Simulation summary

At the r2SCAN meta-GGA level, ZrRhPdCu (space group Pmmm) (lattice fixed to that of ZrRhPdAu) shows a mean distance to the nearest neighbour of 2.775 Å and a mean distance from the Cu site to its 12 nearest neighbours of 2.849 Å.
According to r2SCAN meta-GGA, Be3Hg2ZnS6 (space group P3m1) (-3.6% biaxial strain in the (0001) plane, other dimensions held) has a mean distance to the nearest neighbour of 2.175 Å, a shortest distance from Hg to its first shell of neighbours of 2.398 Å and a longest distance from Hg to its first shell of neighbours of 2.501 Å.
According to r2SCAN meta-GGA, SrMgAsBr (space group P4/nmm) (on the lattice of BaMgAsBr) has a mean distance to the nearest neighbour of 2.937 Å and a mean distance from the Sr site to its 4 nearest neighbours of 3.106 Å.
According to DFT (PBEsol), CuIrGa2 (space group Fm-3m) (lattice fixed to that of LiIrGa2) has a mean distance to the nearest neighbour of 2.605 Å and a mean distance from the Cu site to its 8 nearest neighbours of 2.605 Å.
According to HSE06 hybrid DFT, BaGeAs2O8 (space group C2/m) ((001) in-plane biaxial strain of +0.5%) (remark: doubtful: two programs disagree under PBEsol) has a mean distance to the nearest neighbour of 1.782 Å, a shortest distance from As to its first shell of neighbours of 1.654 Å and a longest distance from As to its first shell of neighbours of 1.707 Å.
At the r2SCAN+rVV10 level, MnSnS4 (space group P2/m) (sheared by +1.5% between the [010] and [001] axes) shows a mean distance to the nearest neighbour of 2.406 Å, a shortest distance from Sn to its first shell of neighbours of 2.527 Å and a longest distance from Sn to its first shell of neighbours of 2.549 Å.
At the r2SCAN meta-GGA level, TiGe (space group Pnma) (on the lattice of ZrGe) shows a mean distance to the nearest neighbour of 2.708 Å and a mean distance from the Ti site to its 7 nearest neighbours of 2.834 Å.
According to r2SCAN meta-GGA, La3AlC (space group Pm-3m) (lattice fixed to that of La3AlO) has a mean distance to the nearest neighbour of 2.728 Å and a mean distance from the C site to its 6 nearest neighbours of 2.519 Å.